SrAuCuGe2 (space group I-4m2) was studied in PET-OMat-S (machine-learned potential), where its lowest optical-branch frequency at the BZ center (negative for an imaginary mode) equals 23.49 cm-1. Within SOGGA, Pd2AuCu3(110) surface (space group P4/mmm) (4.3 Å film) is found to have a workfunction of 5.1 eV.